Task: estimate the GW (G₀W₀@PBE) result for cubic antiperovskite Ca₃NSb.
Answer: computed band gap 1.07 eV

Q: What does WC give for ordered Ga₀.₅Al₀.₅N [C2/m]?
A: The computed band gap is 2.22 eV.

Q: What does PBEsol give for GaAl4As5 [R3m] (on the lattice of GaAl4P5)?
A: The computed band gap is 1.06 eV.

Task: estimate the PBE+D3 result for ordered Hg₀.₅Zn₀.₅Te [P3m1] (remark: doubtful: the gap is so narrow that the bands may be crossed or inverted).
Answer: computed band gap 0.13 eV

Task: estimate the PBEsol result for ordered InAs₀.₅P₀.₅ [P4̄m2] (under biaxial strain of -1.2% in the (001) plane) (remark: doubtful: the gap is so narrow that the bands may be crossed or inverted).
Answer: computed band gap 0.07 eV

Task: estimate the PBE result for ordered Sn₀.₅Ge₁.₅SiN₄ [Pm].
Answer: computed band gap 2.41 eV

Q: What does LDA give for Co₆WAl [P4/mmm]?
A: The computed band gap is 0.00 eV.

Q: What does HSE06 give for ordered In₀.₅Ga₀.₅TlSe₂ [P2/m] (under biaxial strain of +1.5% in the (001) plane)?
A: The computed band gap is 0.00 eV.

Task: estimate the PBE+rVV10L result for ordered SnTe₀.₅Se₀.₅ [Pmc2₁].
Answer: computed band gap 0.41 eV

Task: estimate the r2SCAN result for TaNbO5 [P2/m] (-2.4% biaxial strain in the (001) plane).
Answer: computed band gap 3.33 eV

Q: What does r²SCAN+D3(BJ) give for BeIBr [Ima2] (under biaxial strain of -1.2% in the (001) plane)?
A: The computed band gap is 4.92 eV.

Q: What does HSE06@PBE give for ZnTe [P6₄22]?
A: The computed band gap is 1.28 eV.
As measured, ZnTe (F-43m) has a band gap of 2.26 eV (298 K).